Calculated properties

Q: What does HSE06-D3(BJ)//r²SCAN+rVV10 give for an inhibitor layer of p-toluidine (bound by toluidine + OH* → C7H8N* + H2O) on a-HfO2 (6.7 OH/nm²) (1.19 nm² cell) (remark: r2SCAN+rVV10 missed its lab check on layers' densities and losses; one patch of a glass that a learned potential made; the full layer is unfavourable at 200 °C and 100 Pa)?
A: The saturated surface coverage, with filling stopped when sites run out or the energy gain per further molecule is more than 0.5 eV below that of the first is 4.2 molecules per nm².

Q: What does transition-state theory on optB88-vdW//r²SCAN+rVV10 give for the reaction MoCl5 → MoCl4* + Cl* at a full inhibitor layer of p-toluidine (bound by toluidine → C7H8N* + ½ H2; 5.6 per nm²) on clean TiN(100) (1.78 nm² cell, gas at 10 Pa) (remark: not checked against measurements; from a constrained structure, not a true saddle; the top may be a constrained point on the way into the layer; with estimated vibrations)?
A: The decadic logarithm of the reaction probability per incident molecule at 400 °C is -52.5.